Simulation summary

PBEsol predicts that CdZnS2 (space group Cm) has a shortest Zn–neighbor distance in the first coordination shell of 2.308 angstrom and a d_max from Zn to its first coordination shell of 2.367 angstrom.

PBE predicts that K2RuCl3Br3 (space group R3m) has a total magnetic moment per atom of 0.2 μ_B/atom.

LDA predicts that Mn6PbGeC2 (space group P4/mmm) has a largest atomic spin magnetic moment of 1.881 μB.

rev-vdW-DF2 gives WMoTe4 (space group P-6m2) (+4.5% biaxial strain in the (0001) plane, other dimensions held) a mean biaxial stress (tension positive) of 5.951 GPa.

MACE-MPA-0 (machine-learned potential) gives SnSi3Ge4 (space group Cc) a formation energy of 0.1 eV/atom.

PBE predicts that Fe4CoPt3 (space group I4/mmm) (-1.2% biaxial strain parallel to (001)) has a density of states within about 0.2 eV of the Fermi energy of 0.802 states/eV per atom, a spin polarization near the Fermi level of -58.88 %, a largest atomic spin magnetic moment of 2.808 μB and a mean biaxial stress (tension positive) of -3.230 GPa.

r2SCAN gives Co2PtNiSi4 (space group Pm) (+2.4% uniaxial strain along [010]) a d_max from Ni to its first coordination shell of 2.834 angstrom and a mean transverse strain ε_trans of -0.751 %.

PBEsol gives Ca2FeMoBi4 (space group P-4m2) (at 6 GPa) a theoretical bandgap energy of 0.0 eV.

PBEsol predicts that Ca3AsI3 (space group Pm-3m) has an effective mass of electrons of 0.33 m_0.

LDA gives Bi2FeAlO6 (space group R3) (remark: not the ground state; doubtful) a hole effective mass (harmonic mean over directions) of 4.946 m_0.

r2SCAN gives CsNiCl3 (space group P63/mmc) (+2.4% uniaxial deformation along [0001]) a mean transverse strain ε_trans of -0.383 %.

PBE predicts that PdSe (space group P42/m) has a formation energy of -0.3 eV/atom.

PBE predicts that Si2GeSn (space group P-6m2) has a density of states within about 0.2 eV of the Fermi energy of 0.132 states/eV per atom.

PBE predicts that V2S5 (space group Pmmn) has a formation energy of -0.5 eV/atom.

r2SCAN predicts that GeTiO4 (space group P321) has a formation energy of -2.5 eV/atom.

Stillinger-Weber (force field) predicts that HgCd2S2Se (space group P3m1) (-1.6% biaxial strain parallel to (0001)) has an average volume per atom of 25 A^3/atom.

SevenNet-l3i5 (machine-learned potential) predicts that Ca2Au3Sb3O8 (space group R32) has a lowest zone-center optical phonon frequency (negative if imaginary) of -223.7 1/cm.

GFN1-xTB (tight binding) predicts that MoSSe (space group Cm) (at 1.5 GPa) (remark: doubtful: it relaxed to a cell whose proportions differ from the given one's by over 8%) has an average volume per atom of 18 A^3/atom.

PBEsol gives AuBiO2 (space group P4mm) a ⟨v_F⟩ of 2.551 10⁵ m/s.

PBEsol gives CsCl-type NaI a mass per unit volume of 3.926 g/cm³, a mean nearest-neighbor separation of 3.453 angstrom, a unit cell dimension a of 3.987 angstrom and a mean distance between the sodium site and the 8 closest atoms of 3.453 angstrom. In the lab, NaI (Fm-3m) shows a density of 3.67 g/cm³ (undoped).

EAM (force field) gives CoAl3 (space group P4/mmm) a bulk elastic modulus of 87 GPa.

B3LYP gives delta-HAlO2 (space group Pmn21) a theoretical E_g (direct) of 8.458 eV.

PBE predicts that InGaScAlO6 (space group R3) (+3% uniaxial deformation along [0001]) has an elastic strain energy of 6.526 meV per atom and a stress along the uniaxial loading direction (positive for tension) of 6.672 GPa.

PBE predicts that MgSb2O6 (space group Cmmm) (remark: doubtful: the gap is so narrow that the bands may be inverted) has an effective mass of electrons of 0.20 m_0.